Ag4TiSnS6 [P3] was studied in HSE, where its calculated lowest direct bandgap equals 0.98 eV and its calculated band gap with SOC equals 0.84 eV. Within HSE, GeTe [Pnma] is found to have a calculated lowest direct bandgap of 0.84 eV. K3BiCl6 [P21/c] (no spin) was studied in HSEsol, where its calculated lowest direct bandgap equals 4.90 eV and its density ρ equals 2.96 g/cc. Within r2SCAN+rVV10, zinc-blende PbTe is found to have a calculated lowest direct bandgap of 1.31 eV. In experiments on PbTe (rocksalt, Fm-3m), the smallest direct gap is 0.32 eV (300 K). Within HSE, ZnBe3Se4 [C2] is found to have a calculated lowest direct bandgap of 3.56 eV. CsSc$_{2}$AsSe$_{2}$ [P6$_{3}$/mmc] was studied in HSE, where its calculated lowest direct bandgap equals 1.97 eV. Within HSE, ordered Hf$_{0.5}$Zr$_{0.5}$I$_{4}$ [C2] is found to have a calculated lowest direct bandgap of 2.83 eV and a calculated band gap with SOC of 2.54 eV. Li$_{3}$In$_{3}$SiTe$_{4}$Se$_{4}$ [Pc] was studied in HSE, where its calculated lowest direct bandgap equals 2.29 eV and its calculated band gap with SOC equals 2.02 eV.